First-principles data

crystal & space group & system & functional & result \\
\hline
orthorhombic AlCoRhNi & Pmmm & - & DFT (PBEsol) & lowest optical phonon at the zone centre (negative if imaginary) 152.1 cm⁻¹ \\
tetragonal LaTeO & I4/mmm & - & PET-OMAD-S+D3(BJ) (machine-learned potential) & lowest optical phonon at the zone centre (negative if imaginary) 47.09 cm⁻¹ \\
orthorhombic BaSrCu$_{3}$O$_{5}$ & Amm2 & -3% biaxial strain in the (001) plane & r2SCAN meta-GGA & lowest optical phonon at the zone centre (negative if imaginary) 48.43 cm⁻¹ \\
rhombohedral ordered Hg$_{0.4}$Zn$_{0.6}$Se$_{0.8}$Te$_{0.2}$ & R3m & -0.5% biaxial strain in the (0001) plane & DFT (PBEsol) & lowest optical phonon at the zone centre (negative if imaginary) 18.98 cm⁻¹ \\
AlGa2PAs2 & I-4m2 & - & DFT (PBEsol) & lowest optical phonon at the zone centre (negative if imaginary) 79.24 cm⁻¹ \\
NbNi2 & Cmcm & - & DFT (PBEsol) & lowest optical phonon at the zone centre (negative if imaginary) 64.28 cm⁻¹; electron-phonon coupling constant λ 0.386; electrons' mean free path at 300 K 6.087 nm \\
trigonal Pb$_{3}$Zr$_{2}$SnO$_{9}$ & P3m1 & - & DFT (PBEsol) & lowest optical phonon at the zone centre (negative if imaginary) 15.79 cm⁻¹; mean electronic relative permittivity 5.952; long-wavelength refractive index (mean over directions) 2.440; birefringence (extraordinary less ordinary index) -0.043 \\
orthorhombic Ba$_{4}$SbCl$_{5}$ & Immm & - & DFT (PBEsol) & lowest optical phonon at the zone centre (negative if imaginary) 40.37 cm⁻¹ \\
monoclinic Ti$_{2}$VCN$_{2}$ & Cm & - & PET-OMat-S (machine-learned potential) & lowest optical phonon at the zone centre (negative if imaginary) 231.0 cm⁻¹ \\
trigonal BaMoBiO$_{6}$ & P312 & on the lattice of BaMoSbO6 & r2SCAN meta-GGA & lowest optical phonon at the zone centre (negative if imaginary) 18.09 cm⁻¹ \\
orthorhombic MgVO$_{3}$ & Cmcm & -3% uniaxial strain along [001], other dimensions held & HSE06 hybrid DFT & lowest optical phonon at the zone centre (negative if imaginary) 91.72 cm⁻¹ \\
beta-tungsten monoboride & - & - & PET-MAD-S 1.6 (machine-learned potential) & lowest optical phonon at the zone centre (negative if imaginary) 146.1 cm⁻¹ \\
trigonal NaRhS$_{2}$ & P$\bar{3}$m1 & +1% uniaxial strain along [11-20] & r2SCAN meta-GGA & lowest optical phonon at the zone centre (negative if imaginary) 130.2 cm⁻¹; mean electronic relative permittivity 9.604; long-wavelength refractive index (mean over directions) 3.099 \\
rhombohedral Al$_{4}$NP$_{2}$As & R3m & - & GFN1-xTB (tight binding) & lowest optical phonon at the zone centre (negative if imaginary) 49.45 cm⁻¹ \\
trigonal TaPd$_{2}$P$_{2}$ & P$\bar{3}$m1 & - & DFT (PBEsol) & lowest optical phonon at the zone centre (negative if imaginary) 118.5 cm⁻¹ \\
BaMgCu2Al2 & P-3m1 & - & DFT (PBEsol) & lowest optical phonon at the zone centre (negative if imaginary) 75.68 cm⁻¹ \\